At the r2SCAN level, an O atom (bonded to 2 In and 1 Zn; 3.25 Å from the defect) at interstitial H (charge -1; as a hydroxyl; nearest metals Ga at 2.4 Å, Zn at 2.7 Å, In at 2.7 Å, In at 2.9 Å and Ga at 2.9 Å) in amorphous InGaZnO4 of low density (4.75 g/cm³) (remark: not checked against measurements; a learned potential made the glass; it may ionize in a larger cell; metals trap two of the electrons, and in HSE06 such forms are almost never as stable as charge +1; without the cell's charged background, about 0.2 eV higher per unit of positive charge; with the core hole its sign may differ) shows an initial-state oxygen 1s core-electron binding energy minus its mean value in the film without defects of -0.85 eV and an initial-state O 1s core-level binding energy shift relative to the same atom in the defect-free structure of -1.08 eV.